Computed values

With r²SCAN+rVV10, we obtain for ThTl2Br4Cl2 (C2/m, No. 12) a per-atom electron population of the occupied Tl(6s) states of 2.0, a VBM-referenced center of mass of the occupied Tl 6s partial DOS of -3.06 eV, a per-atom electron population of the occupied Tl(6p) states of 0.7, a per-atom electron population of the occupied Th(6d) states of 2.1, a per-atom electron population of the occupied Th(5f) states of 0.6 and a VBM-referenced center of mass of the occupied Th 5f partial DOS of -0.87 eV. With r2SCAN, we obtain for Ga2Ti6C (Fm-3m, No. 225) a Ti 3d PDOS at E_F (states/eV/Ti atom) of 1.22, a Ga 4s PDOS at E_F (states/eV/Ga atom) of 0.007, a Ga 4p PDOS at E_F (states/eV/Ga atom) of 0.22 and a C 2p PDOS at E_F (states/eV/C atom) of 0.11. Calculations on As3P (Cmcm, No. 63) with r2SCAN yield a per-atom electron population of the occupied As(4s) states of 1.8, an arsenic 4s band centre (filled states only, Fermi level at zero) of -11.15 eV, a per-atom electron population of the occupied As(4p) states of 3.2, an arsenic 4p band centre (filled states only, Fermi level at zero) of -4.28 eV, a per-atom electron population of the occupied P(3p) states of 3.3 and a phosphorus 3p band centre (filled states only, Fermi level at zero) of -4.21 eV. With HSE06, we obtain for AgK4Br5 (I4, No. 79) a calculated bandgap of 4.19 eV. With r2SCAN, we obtain for monoclinic RbH2PO4 (P21/c, No. 14) an average atomic basin volume of rubidium from Bader analysis of 27.0 Å³, an average atomic basin volume of hydrogen from Bader analysis of 1.2 Å³, an average atomic basin volume of phosphorus from Bader analysis of 2.9 Å³ and an average atomic basin volume of oxygen from Bader analysis of 18.3 Å³. Calculations on Ir5La2Ge4 (Fmmm, No. 69) with r2SCAN yield an electric field gradient (EFG) V_zz at lanthanum nuclei of -8.40 ×10²¹ V/m², an EFG asymmetry (La) of 0.80, a magnitude of the La quadrupole coupling constant of 41.8 MHz, a max. NQR freq. (La) of 8.35 MHz, an electric field gradient (EFG) V_zz at germanium nuclei of -9.28 ×10²¹ V/m² and an EFG asymmetry (Ge) of 0.84. Calculations on InLaBa2O5 (Cmc21, No. 36) with r2SCAN yield a V/N of 17.6 Å³/atom. Calculations on InIr2Mg4Si (P-6m2, No. 187) with r2SCAN yield an unscreened plasma frequency of 4.81 eV, a root mean square (RMS) electron velocity on the Fermi surface of 5.07 ×10⁵ m/s, an electrical resistivity times electron MFP of 12.9 ×10⁻¹⁶ Ω m², an ω_p,min of 2.86 eV, a maximum plasma frequency of 5.53 eV and a resistivity × MFP along the best axis of 10.8 ×10⁻¹⁶ Ω m². With r2SCAN, we obtain for Cu10Ni2La (Fmmm, No. 69) a V/N of 13.1 Å³/atom. With r2SCAN, we obtain for RbRuHF6 (P1, No. 1) a ΔE to next VB (same spin) of 0.67 eV. With HSE06, we obtain for C12H18MnO14S2 (P-1, No. 2) a maximum absolute local magnetic moment on Mn (atomic-sphere integration) of 4.24 Bohr magnetons. With r2SCAN, we obtain for Mg2ZrS4 (Cmcm) an elastic stiffness C44 of 31.9 GPa, an elastic stiffness C55 of 40.8 GPa and an elastic stiffness C66 of 45.0 GPa.